Calculated properties

Hg3Pb3SSeTe4 [Cm] by DFT-HSE06 (remark: doubtful: it includes the strain energy of another functional's geometry) -> energy of mixing from Pb3Hg3SeTe5 and Pb3Hg3SeS5 in the Cm structure 21.53 meV/atom